{"compound": "GeS2", "space_group": "I-42d", "system": "Mn(Ge) center, 1/10 substitution", "method": "DFT-r2SCAN", "M_tot per cell [μB]": 3, "largest atomic spin magnetic moment [μB]": 3.183}
{"compound": "Mg2CdHgTe4", "space_group": "I-4", "system": "Te(i)[0] center, 32 atoms per supercell, pure elements as reference", "method": "DFT-PBEsol", "defect formation enthalpy ΔHf [eV]": 1.5}
{"compound": "YSi2", "system": "(10-11)-oriented film, approx. thickness 8 Å, Sn instead of the outermost Si", "method": "N12", "DOS within ~0.2 eV of EF [states/eV per atom]": 0.476}
{"compound": "Ga2AlAs3", "space_group": "I-4m2", "system": "Ge substituting for Ga, under -1.2% of biaxial strain in the (001) plane, 1 in 10", "method": "SevenNet-0 (machine-learned potential)", "substitution energy [eV]": 0.8}
{"compound": "GaAl2Te3", "space_group": "C2/m", "method": "DFT (LDA)", "electron effective mass m* [m_e]": 0.23}
{"compound": "RuCoGa2", "space_group": "Fm-3m", "system": "(110) surface, 10.3 Å film", "method": "MGGAC", "WF [eV]": 4.8}
{"compound": "Nb8W2Mo", "space_group": "C2/m", "method": "MACE-MPA-0 (machine-learned potential)", "ΔHf [eV atom⁻¹]": 0.0}
{"compound": "Ti2RuAl3", "space_group": "P63/mmc", "system": "(10-10) surface, 13.2 Å film", "method": "DFT-PBEsol", "WF [eV]": 4.0}